First-principles data

Formula & System & Theory & Remark & Bader charge q_Bader of that N [e] \\
\hline
N occupying the oxygen site in a-InGaZnO4 cooled from the melt at 3 K/ps & charge 0, with N bonded to Ga at 1.93 Å, Zn at 2.01 Å, Zn at 2.17 Å, In at 2.25 Å & r2SCAN & a learned potential made the glass & -1.22 \\